DFT results

At the r2SCAN level, LaMg₂Al [Cmcm, #63] shows a single-crystal elastic constant C11 of 98.0 GPa, a single-crystal elastic constant C12 of 18.0 GPa, a single-crystal elastic constant C13 of 44.4 GPa, a single-crystal elastic constant C22 of 116 GPa, a single-crystal elastic constant C23 of 18.1 GPa and a single-crystal elastic constant C33 of 60.2 GPa. According to r²SCAN+rVV10, C24H21F2NO3 [P1] has a single-crystal elastic constant C44 of 7.9 GPa, a single-crystal elastic constant C55 of 9.1 GPa, a single-crystal elastic constant C66 of 7.4 GPa, a single-crystal elastic constant C14 of -0.8 GPa, a single-crystal elastic constant C15 of 4.7 GPa and a single-crystal elastic constant C16 of -3.4 GPa. At the r²SCAN+rVV10 level, SrCaSn₂As₂ [P4mm, #99] shows a single-crystal elastic constant C11 of 77.1 GPa, a single-crystal elastic constant C12 of 51.3 GPa, a single-crystal elastic constant C13 of 11.8 GPa, a single-crystal elastic constant C33 of 111 GPa, a single-crystal elastic constant C44 of 19.7 GPa and a single-crystal elastic constant C66 of 48.1 GPa. According to r²SCAN+rVV10, Ba2GeS4 [P21/m] has a single-crystal elastic constant C44 of 21.2 GPa, a single-crystal elastic constant C55 of 24.6 GPa, a single-crystal elastic constant C66 of 13.4 GPa, a single-crystal elastic constant C15 of -17.7 GPa, a single-crystal elastic constant C25 of 0.6 GPa and a single-crystal elastic constant C35 of 1.4 GPa.